undercoordinated Si site (three C neighbors, one dangling bond) to which Cl has been added near the boundary between Al<sub>2</sub>O<sub>3</sub> and 4H-SiC(0001), 0.9 Å into the 4H-SiC from interface 1, the Si face, (0001), of 4H-SiC against Al2O3 | HISS (remark: one site in one model; the site was built around H, so may be tight; a lower structure may be missing; not checked against measurements) | passivation reaction energy (negative if exothermic) exchanging atoms with Cl2 molecules (Fermi level at mid-gap of 4H-SiC) -1.45 eV | passivation reaction energy (negative if exothermic) from HCl, releasing 1/2 H2 (Fermi level at mid-gap of 4H-SiC) -0.43 eV